Computed values

PET-OMat-S (machine-learned potential) gives Au1 Hf2 (I4/mmm) ([100] axis strained uniaxially by -1.5%) an energy relative to the unstrained cell of 1.864 meV/atom and a uniaxial stress, positive in tension of -1.948 GPa. DFT (PBEsol) predicts that In3Al2P5 (R3m) (+2.4% uniaxial strain along [0001], other dimensions held) has an energy relative to the unstrained cell of 5.733 meV/atom and a uniaxial stress, positive in tension of 3.263 GPa. DFT (PBE) gives CaF2 (Fm-3m) (-0.5% uniaxial strain along [001]) an energy relative to the unstrained cell of 0.225 meV/atom and a uniaxial stress, positive in tension of -0.688 GPa. DFT (PBEsol) predicts that a sheet of Bi2Te3 (+2% uniaxial strain along a shortest lattice vector) has an energy relative to the unstrained cell of 2.006 meV/atom and a uniaxial stress, positive in tension of 0.991 N/m. PET-OMat-S (machine-learned potential) predicts that Ge1 Pd2 Pt4 Si2 (Immm) ([010] axis strained uniaxially by -1.5%) has an energy relative to the unstrained cell of 1.093 meV/atom and a uniaxial stress, positive in tension of -1.431 GPa. GFN1-xTB (tight binding) predicts that 2H-SiGe ([0001] axis strained uniaxially by -3.6%) has an energy relative to the unstrained cell of 13.28 meV/atom and a uniaxial stress, positive in tension of -5.131 GPa. PET-MAD-S 1.6 (machine-learned potential) predicts that Hf3Nb2O10 (I4/mmm) (-2.4% biaxial strain in the (001) plane) has an energy relative to the unstrained cell of 25.41 meV/atom and a mean in-plane stress, positive in tension of -16.57 GPa. PET-OMat-S (machine-learned potential) gives Cr1 O6 Os1 (P4/mbm) ((001) plane strained biaxially by -1%) an energy relative to the unstrained cell of 1.143 meV/atom and a mean in-plane stress, positive in tension of -1.518 GPa.